compound  symmetry  system  method  remark  specific surface energy [J/m²]
monoclinic Co₂SnGe(001) surface  P2₁/c  8.1 Å film  PBEsol  -  1.88
tetragonal Rb₂TcCl₂Br₄(101) surface  I4/mmm  17.5 Å film  LDA  -  0.20
matlockite-type BaFCl  P4/nmm  (100) surface, 8.7 Å film  SevenNet-l3i5 (machine-learned potential)  -  0.34
Ta2Ni2GeSi  Pmc21  (110) surface, 9.8 Å film  MACE-MPA-0 (machine-learned potential)  -  2.46
trigonal Ga₃AlPAs₃(112̄0) surface  P3m1  5.9 Å film  HSE06  -  0.70
InBiS2  P21/m  (100) surface, 12.5 Å film  r2SCAN+SOC  doubtful: it includes the strain energy of another functional's geometry  0.26
monoclinic RhSbO₄(010) surface  P2₁/c  9.2 Å film  BLYP  doubtful: it includes the strain energy of another functional's geometry  0.93
Cd3Zn2S2Te3  R3m  (11-20) surface, 4.3 Å film  PET-MAD-S 1.6+D3(BJ) (machine-learned potential)  -  0.31
hexagonal Co₂AgAl(112̄0) surface  P6̄m2  8.0 Å film  PBEsol  -  1.67
trigonal SrMg₅P₄(112̄0) surface  P3̄m1  8.4 Å film  PBEsol  -  0.92
HgP2  P43212  (001) surface, 4.9 Å film  HSE06  -  0.36
monoclinic ScWN₃(010) surface  P2₁/m  5.2 Å film  optB88-vdW  doubtful: it includes the strain energy of another functional's geometry  1.69